According to harmonic transition-state theory on rev-vdW-DF2, H$_{2}$O* → OH* + H* on Cp-precovered Ru(10$\bar{1}$5) (1.8 Cp/nm²) (1.69 nm² surface supercell) (remark: this method missed its lab check on clean surfaces' barriers) has a base-10 logarithm of the forward reaction rate constant in s⁻¹ at 200 °C of 7.9, a base-10 logarithm of the forward reaction rate constant in s⁻¹ at 300 °C of 8.7, a base-10 logarithm of the forward reaction rate constant in s⁻¹ at 400 °C of 9.3 and a 300 °C reverse rate constant per site at unit coverages, log10(k/s⁻¹) of -1.1. At the harmonic transition-state theory on r2SCAN+rVV10//rev-vdW-DF2 level, OCHCH$_{2}$CO* + O* -> OCCH$_{2}$CO* + OH* on Ir (100) (remark: the same calculation in rev-vdW-DF2 missed its lab check on barriers) shows a log10 of the forward rate constant in s⁻¹ at 200 °C, per site at unit coverages of 7.5, a log10 of the forward rate constant in s⁻¹ at 300 °C, per site at unit coverages of 8.4, a log10 of the forward rate constant in s⁻¹ at 400 °C, per site at unit coverages of 9.0 and a 300 °C reverse rate constant per site at unit coverages, log10(k/s⁻¹) of 2.4. According to harmonic transition-state theory on r2SCAN+rVV10//rev-vdW-DF2, the dissociation of SiHOC(CF$_{3}$)(CHC(CF$_{3}$)(O))* into hfac* and SiH* on the Rh(100) surface (hfac: hexafluoroacetylacetonate) (remark: the same calculation in rev-vdW-DF2 missed its lab check on barriers) has a base-10 logarithm of the forward reaction rate constant in s⁻¹ at 200 °C of 8.2, a base-10 logarithm of the forward reaction rate constant in s⁻¹ at 300 °C of 9.0, a base-10 logarithm of the forward reaction rate constant in s⁻¹ at 400 °C of 9.6 and a 300 °C reverse rate constant per site at unit coverages, log10(k/s⁻¹) of 4.6.